First-principles data

formula; symmetry; system; functional; thermopower at 900 K for a doping level of 1e+18 cm⁻³ [uV/K]; thermopower at 900 K for a doping level of 1e+19 cm⁻³ [uV/K]; thermopower at 900 K for a doping level of 1e+20 cm⁻³ [uV/K]; thermopower at 900 K for a doping level of 1e+21 cm⁻³ [uV/K]
SrLa3MgAlO8; No. 38; holes in the valence band; r²SCAN + spin-orbit coupling; 823; 625; 427; 233